Crystal; Symmetry; Case; Method; Remark; Result
Br1 F3 Pd1 Rb2; #38; -; HISS; -; calculated Eg^dir 3.769 eV
LaYbO3 perovskite; -; (100) face, 12.0 Å film; GGA-PBEsol; -; work function Φ 4.72 eV
SrRh2B2; Fddd; (010) surface, 4.7 Å film; HSE; doubtful: it includes the strain energy of another functional's geometry; surface energy γ 1.52 J/m^2
Mo2 P7 Ta3 W2; #156; neutral interstitial B, 42-atom cell; MS-PBEl; -; electronic density of states near the Fermi level (within about 0.4 eV) 0.377 states/eV per atom
Au1 Y1; #63; (100) face, 7.4 Å film; TM; -; work function Φ 3.35 eV
Al8 Fe1 Rh2; -; (001)-cut slab, about 11 Å thick (on the ordered crystal's own axes); vdW-DF-C09; not the ground state; "electronic density of states near the Fermi level (within about 0.2 eV) 0.297 states/eV per atom; largest on-site spin moment 0.760 Bohr magnetons"
C4 Hf1 Mo1 Ta2; #119; Sn-on-Ta substitution (site 1 of 2), 25% Sn; EV93; -; electronic density of states near the Fermi level (within about 0.4 eV) 0.317 states/eV per atom
As1 C1 Sc3; #63; neutral C vacancy, 30-atom cell, from the pure elements; r²SCAN; -; E_f 1.75 eV
Hf4GaGeC2; P-6m2; Si substituting for C, 1 in 8; r2SCAN+SOC; doubtful: it includes the strain energy of another functional's geometry; energy of substitution 3.28 eV
Mn5Si3-type Y5Si3; -; Cr-on-Y substitution (15-fold site), 1 in 20; MACE-MPA-0 (machine-learned potential); -; energy of substitution 2.43 eV
Hf1 Ir2 Y1; #123; Nb-on-Hf substitution, 1 in 8; vdW-DF; -; electronic density of states near the Fermi level (within about 0.4 eV) 0.693 states/eV per atom
Ag3 Ca2 Sc1; #123; neutral Ag vacancy (13-fold site), 24-atom cell; r²SCAN; -; electronic density of states near the Fermi level (within about 0.4 eV) 0.745 states/eV per atom
F2 O4 Pb2 Se1; #15; (001) face, 8.3 Å film; r2SCAN+rVV10; -; surface energy γ 0.47 J/m^2
Fe2 Mn1 Ni2 Pt1; #99; neutral Fe-on-Mn antisite, 54-atom cell; r²SCAN; not the ground state; "electronic density of states near the Fermi level (within about 0.4 eV) 0.694 states/eV per atom; spin polarization ratio near the Fermi energy -57.64 %; net magnetic moment of the simulation cell (spin only) 107.1 Bohr magnetons; largest on-site spin moment 3.887 Bohr magnetons"
ilmenite-type CaSnO3; -; P-on-O substitution, 1 in 24; r2SCAN+D3(BJ); -; "net magnetic moment of the simulation cell (spin only) 1 Bohr magnetons; largest on-site spin moment 0.492 Bohr magnetons"
double perovskite Ca2FeOsO6; -; -; r²SCAN; doubtful: the moment doesn't fit the electron count, so bands are partly filled on this k-mesh; largest on-site spin moment 4.071 Bohr magnetons